Q: What does PBEsol give for a neutral Si vacancy (site 2 of 8) in SnGeSi8 (P1) (30-atom cell, from the pure elements)?
A: The formation energy is 2.24 eV.

Task: estimate the r2SCAN result for a neutral Ti-on-Zn antisite (next to 1 Ti, 6 Zn and 7 Zr) in Zr5TiZn6 (Cmmm) (36-atom cell, from the pure elements).
Answer: formation energy 1.28 eV

Q: What does rVV10 give for a neutral Se vacancy defect (site 3 of 4) in InBi₄Se₇ (P-3m1) (36-atom cell, chemical potentials of the pure elements)?
A: The formation energy is 1.69 eV.

Q: What does PBEsol give for a neutral Ni vacancy defect (site 2 of 4) in PdNi₃N (Cm) (30-atom cell, chemical potentials of the pure elements)?
A: The formation energy is 1.49 eV.

Task: estimate the PBEsol result for a neutral Ti vacancy defect in zinc-blende titanium carbide (54-atom cell, Ti-rich growth conditions).
Answer: formation energy 8.25 eV

Task: estimate the r2SCAN result for a neutral Ag antisite on the Pt site (next to 4 Pt and 8 Zn) in Pt₃AgZn₂ (P4/mmm) (24-atom cell, chemical potentials of the pure elements).
Answer: formation energy 0.85 eV

Q: What does LDA give for neutral H in an interstitial position in ZnGa₅O₈ (I-4m2) (28-atom cell, chemical potentials of the pure elements) (remark: doubtful: it includes the strain energy of another functional's geometry)?
A: The formation energy is 0.36 eV.

Q: What does LDA give for a neutral La vacancy in LaAg3Zn2 (P6/mmm) (36-atom cell, from the pure elements) (remark: doubtful: it includes the strain energy of another functional's geometry)?
A: The formation energy is 3.01 eV.

Task: estimate the r2SCAN+rVV10 result for a neutral Zr antisite on the Hf site in Hf₂Zr₂C₃ (P-1) (28-atom cell, chemical potentials of the pure elements).
Answer: formation energy 0.10 eV

Q: What does r2SCAN give for a neutral Al interstitial in La₂Pt₄AlSi₃ (C222) (30-atom cell, chemical potentials of the pure elements)?
A: The formation energy is 1.78 eV.

Task: estimate the PET-OMat-S (machine-learned potential) result for a neutral Fe antisite on the Hf site (next to 12 Fe, 3 Hf and 1 Zr) in Hf₂ZrTaFe₈ (P3m1) (36-atom cell, chemical potentials of the pure elements).
Answer: formation energy 1.06 eV

Q: What does BEEF-vdW give for a neutral Rh-on-Ga antisite in Sc2Rh4ZnGa (P4/mmm) (32-atom cell, from the pure elements) (remark: doubtful: it includes the strain energy of another functional's geometry)?
A: The formation energy is 2.81 eV.